We ran transition-state theory on ωB97M-V//r2SCAN+rVV10 on the reaction [C2H3O2]* + Zr(NMe2)4 → NMe2* + [C2H3O2]Zr(NMe2)3 (Zr(NMe2)4 = tetrakis(dimethylamido)zirconium) at a full inhibitor layer of acetic acid (bound by AcOH + OH* → C2H3O2* + H2O; 3.4 per nm²), less one molecule per cell, on a-SiO2 (4.1 OH/nm²) (1.45 nm² cell, gas at 10 Pa) (remark: not checked against measurements; an unconfirmed saddle; one patch of a glass that a learned potential made; the slab has a lower form; with estimated vibrations) and found that its log10 of the site-normalized net reaction rate in s⁻¹ at 150 °C, with competing channels neglected is 4.0, its log10 of the site-normalized net reaction rate in s⁻¹ at 250 °C, with competing channels neglected is 2.6 and its log10 of the site-normalized net reaction rate in s⁻¹ at 350 °C, with competing channels neglected is 1.4.